Computed values

r²SCAN run on Zr₆RuSi₂ (space group P-62m, hexagonal) finished: formation energy = -0.60 eV/atom
r²SCAN run on V₄C₃ (space group R-3m, rhombohedral) finished: colour CIELAB (L*) = 80, colour CIELAB (a*) = 0.00, colour CIELAB (b*) = 6, colour CIELAB (C*) = 6
r2SCAN+U shifted to the HSE06 gap run on CoFeCrO₄ (space group P4₁, tetragonal) finished: refractive index at long wavelengths = 2.25, electronic permittivity = 5.06, refractive index at 589 nm = 2.38, birefringence at long wavelengths = 0.002, birefringence at 589 nm = 0.004, Abbe number = 11
r²SCAN run on ScHfN₂ (space group P6₃/mmc, hexagonal) finished: unscreened plasma energy of free electrons = 4.97 eV, least unscreened plasma energy over polarisations = 4.20 eV, lowest plasmon = 2.33 eV, interband onset = 1.32 eV, width of clear window above plasmon = 0.00 eV, plasmonic quality −ε1/ε2 at 633 nm = 0.25
r²SCAN run on EuCuGa₃ (space group I4mm, tetragonal) finished: log moment slope with log volume = 0.04, hydrostatic bulk modulus = 73.6 GPa
r²SCAN run on Sr2Pd4Sb3P (space group P-4m2) finished: mean Bader charge (Sr) = 1.44 e, mean Bader charge (Pd) = -0.57 e, mean Bader charge (Sb) = -0.03 e, mean Bader charge (P) = -0.50 e
HSE run on MgCdTe₂ (space group Cm, monoclinic) finished: computed least direct gap = 2.39 eV, computed band gap with spin-orbit coupling = 2.11 eV, computed least direct gap with spin-orbit coupling = 2.11 eV
r²SCAN run on Ni₂Rh (space group C2/c, monoclinic) finished: volume = 11.8 Å³/atom
r²SCAN run on TiPdB (space group Cmcm, orthorhombic) finished: electrons per atom (filled shells, Ti 3d) = 2.8, band centre from the Fermi level (filled shells, Ti 3d) = -2.42 eV, electrons per atom (filled shells, Pd 4d) = 9.2, band centre from the Fermi level (filled shells, Pd 4d) = -3.20 eV, electrons per atom (filled shells, B 2p) = 2.6, band centre from the Fermi level (filled shells, B 2p) = -4.13 eV
r2SCAN+rVV10 run on RuTa3S8 (space group Imm2) finished: formation energy = -1.04 eV/atom
r²SCAN run on Sr₂Co₂Ge₂C (space group C2/m, monoclinic) (remark: With all its spins parallel, the crystal lies 8.1 meV per spin above this order in r2SCAN, which is far less than in the model. So its spins don't follow the model, and none of these values can be relied on) finished: mean spins with what they induce (Co) = 0.69 μB
r²SCAN run on Pd₅AuIn₄ (space group P4/mmm, tetragonal) finished: interband ε2 (0.5 eV) = 41, interband ε2 (0.75 eV) = 30, interband ε2 (1 eV) = 8.8, interband ε2 (1.25 eV) = 12, interband ε2 (1.5 eV) = 12, interband ε2 (2 eV) = 7.6
r2SCAN+U shifted to the HSE06 gap run on BaZnMn₂F₈ (space group P2/m, monoclinic) finished: onset of direct absorption at 1 per μm = 5.98 eV, computed onset above band gap = 1.24 eV, onset of direct absorption at 10 per μm = 7.66 eV, direct absorption at 589 nm = 0.00 per μm, efficiency of an ideal solar cell 0.5 μm thick by direct absorption = 0.0 %
r²SCAN run on La₄IrCu₃ (space group Pmm2, orthorhombic) finished: plasma frequency = 3.34 eV, rms Fermi velocity = 3.63 ×10⁵ m/s, resistivity times mean free path = 17.2 ×10⁻¹⁶ Ω m², lowest plasma frequency = 2.55 eV, highest plasma frequency = 3.88 eV, resistivity times mean free path along best axis = 13.0 ×10⁻¹⁶ Ω m²
r²SCAN run on ErNi₃Al₉ (space group R32, rhombohedral) finished: electrons per atom (filled shells, Er 5d) = 2.5, band centre from the Fermi level (filled shells, Er 5d) = -2.45 eV, electrons per atom (filled shells, Ni 3d) = 8.9, band centre from the Fermi level (filled shells, Ni 3d) = -2.60 eV, electrons per atom (filled shells, Al 3p) = 2.2, band centre from the Fermi level (filled shells, Al 3p) = -3.62 eV
r2SCAN+U shifted to the HSE06 gap run on SrFeO₂Cl (space group C2/m, monoclinic) finished: refractive index at 589 nm (nearly perpendicular to the ab plane) = 1.82, refractive index at 589 nm (at 16° from a) = 1.93, refractive index at 589 nm (at 16° from b) = 1.96